DFT results

When BaCdO$_{2}$ (Pnma) is calculated with HSE03, the theoretical electronic band gap is 2.07 eV.

We ran PBEsol on La$_{2}$OSe$_{2}$ (Cmcm) (remark: doubtful) and found that its directionally averaged hole effective mass (harmonic mean) is 0.659 m₀.

When substitutional Al on the Ni site (Al$_{\mathrm{Ni}}$) in NiTa$_{2}$O$_{6}$ (nickel tantalate) (P4$_{2}$/mnm) (1 in every 4 substituted) is calculated with DD-r2SCANH, the theoretical maximum gap around the Fermi energy is 3.290 eV, the theoretical HOMO-LUMO gap is 0.000 eV, the net spin magnetization integrated over the cell is 5 μ_B and the largest single-site spin moment (m$_{max}$) is 1.745 μ_B.

When the MoGeSi (110) surface (P4/mmm) (4.6 Å thick layer) is calculated with PBEsol, the work function Φ is 4.53 eV.

When the Ba$_{2}$Cu$_{4}$Zn$_{5}$ (001) surface (C2/m) (12.4 Å thick layer) is calculated with r²SCAN, the mean nearest-neighbor separation is 2.586 Å, the extent of the slab's atomic coordinates along the surface normal is 11.72 Å and the shortest interatomic contact is 2.300 Å.

We ran r2SCAN+rVV10 on NaZr$_{2}$VF$_{11}$ (C2/m) and found that its largest single-site spin moment (m$_{max}$) is 2.385 μ_B.

When a neutral Rh antisite on the Cu site (Rh$_{\mathrm{Cu}}$) in CuRhF$_{6}$ (P$\bar{3}$1c) (periodic cell with 48 atoms) is calculated with r²SCAN, the average outward relaxation of the first-neighbor shell around the defect is 0.031 Å and the maximum host-atom displacement Δr$_{max}$ is 0.065 Å.

When a neutral Se vacancy (next to 3 Pb and 3 Sn) in Pb2SnSeTe2 (P1) (24-atom cell, from the pure elements) is calculated with r²SCAN (remark: doubtful: it includes the strain energy of another functional's geometry), the formation energy is 2.33 eV.